DFT results

Formula	Space group	Case	Functional	Remark	Result
ordered Hg₀.₅Zn₀.₅Se	Pna2₁, #33	p-type transport	r2SCAN+SOC	The undoped crystal's own electrons and holes change the coefficient by 10 μV/K or more up to 10¹⁸ per cm³ at 600 K and up to 10¹⁹ at 900 K, and the second set's often at heavier doping and lower temperature too. Those values, of which some even have their sign reversed, hang on the gap, and on giving electrons and holes the same relaxation time. r2SCAN usually makes a gap too narrow. HSE06 gives these bands a gap of 0.96 eV	thermoelectric power at 900 K and a carrier density of 1e+18 cm⁻³ -151 μV/K; thermoelectric power at 900 K and a carrier density of 1e+19 cm⁻³ 373 μV/K; thermoelectric power at 900 K and a carrier density of 1e+20 cm⁻³ 268 μV/K; thermoelectric power at 900 K and a carrier density of 1e+21 cm⁻³ 115 μV/K
tellurium(VI) oxide (TeO₃)	C2/m, #12	-	r2SCAN+rVV10	without LO-TO splitting	highest optical phonon frequency at Γ 694 cm^-1
cadmium metavanadate (CdV₂O₆)	C2/m, #12	-	DFT-r2SCAN	-	Δa/a (%) per 1% ΔV/V 0.67; percent change in lattice parameter b per 1% change in volume -0.01; percentage lattice strain Δc/c at 1% volume dilatation 0.19
Ca₄Bi₆O₁₃	Amm2, #38	n-type conduction	HSE06+SOC	-	largest ratio of power factor to scattering time at room temperature 13 ×10¹⁰ W/(m K² s); largest ratio of power factor to scattering time at 600 K 26 ×10¹⁰ W/(m K² s); largest ratio of power factor to scattering time at 900 K 37 ×10¹⁰ W/(m K² s)
rhombohedral perovskite praseodymium orthoaluminate	-	for T = 600 K	DFT-r2SCAN	-	phonon frequency at which cumulative κ_lat reaches 50% of the total 228 cm^-1; phonon frequency at which cumulative κ_lat reaches 90% of the total 533 cm^-1
SiB3	Imma	-	DFT-r2SCAN	-	electron Fröhlich coupling constant 0.164; e⁻ polaron binding energy 7.1 meV; electron effective mass including polaronic renormalisation 0.49 mₑ; hole polaron coupling constant (Froehlich alpha) 0.182; binding energy E_pol of a hole polaron 8.0 meV; polaron-renormalized hole effective mass 0.69 mₑ
HgGa₂Se₂	R3̄m, #166	-	r2SCAN+rVV10	At 298 K the displacement of Hg is too large for harmonic theory to hold	average second-order on-site IFC of Hg atoms 6 N/m; average second-order on-site IFC of Ga atoms 156 N/m; average second-order on-site IFC of Se atoms 133 N/m
suanite (dimagnesium diborate)	-	-	DFT-r2SCAN	-	highest infrared-active longitudinal optical mode frequency 1571 cm^-1
Cu4Ga3AlSe8	P1	-	DFT-r2SCAN	signs depend on the cell's orientation	d32 coefficient for second-harmonic generation -2.22 pm/V; d31 coefficient for second-harmonic generation -1.59 pm/V; d23 coefficient for second-harmonic generation -1.12 pm/V; d11 coefficient for second-harmonic generation -0.57 pm/V
ZrCuSiAs-type LaZnAsO	-	n-type conduction	r2SCAN+SOC	The undoped crystal's own electrons and holes change the coefficient by 10 μV/K or more up to 10¹⁸ per cm³ at 900 K, and the second set's often at heavier doping and lower temperature too. Those values hang on the gap, and on giving electrons and holes the same relaxation time. r2SCAN usually makes a gap too narrow. HSE06 gives these bands a gap of 1.21 eV	thermoelectric power at room temperature and a carrier density of 1e+18 cm⁻³ -352 μV/K; thermoelectric power at room temperature and a carrier density of 1e+19 cm⁻³ -168 μV/K; thermoelectric power at room temperature and a carrier density of 1e+20 cm⁻³ -52 μV/K
anatase hafnium dioxide	I4₁/amd, #141	-	DFT-r2SCAN	-	single-axis rms displacement u_rms (Hf, 298 K) 0.059 angstrom; single-axis rms displacement u_rms (O, 298 K) 0.085 angstrom
Cu3POSe3	Cm	-	DFT-r2SCAN	-	calculated E_gap 0.5 eV